First-principles data

orthorhombic Nb2Co3Cu in Ama2, orthorhombic | vdW-DF2 | mean density of states in a window of roughly ±0.4 eV centred on EF 1.557 states/eV per atom | near-EF spin polarization -4.98 % | maximum local spin moment 0.480 μB
tetragonal Ti5MoCu2 in I4/mmm, tetragonal | BEEF-vdW | mean density of states in a window of roughly ±0.4 eV centred on EF 1.351 states/eV per atom
rhombohedral BaPdAg2Ga4 in R-3m, rhombohedral | SG4 | mean density of states in a window of roughly ±0.4 eV centred on EF 0.413 states/eV per atom
Hf2ZrTi3N6 in P3m1, Ta substituting for Hf (site 2 of 2), 1 in 8 | HISS (remark: doubtful: the average over energy may be far from the value at the Fermi level itself, and can even change the other way) | mean density of states in a window of roughly ±0.4 eV centred on EF 0.228 states/eV per atom
monoclinic ordered Ge2.5Si1.5C3 in Cm, monoclinic | HSE03 | mean density of states in a window of roughly ±0.4 eV centred on EF 0.096 states/eV per atom
hexagonal GaTe, substitutional Mn on the Ga site, 1 in 16 | rVV10 (remark: doubtful: the moment doesn't fit the electron count, so bands are partly filled on this k-mesh) | mean density of states in a window of roughly ±0.4 eV centred on EF 0.096 states/eV per atom | near-EF spin polarization 42.18 % | total magnetic moment per cell 4.171 μB | maximum local spin moment 3.879 μB
Y2Cr2C3 in C2/m, P substituting for C (3-fold site), 1 in 12 | LDA | mean density of states in a window of roughly ±0.4 eV centred on EF 0.637 states/eV per atom
Al3BN2P2 in P3m1, neutral H interstitial, 32-atom cell | LDA | mean density of states in a window of roughly ±0.4 eV centred on EF 0.054 states/eV per atom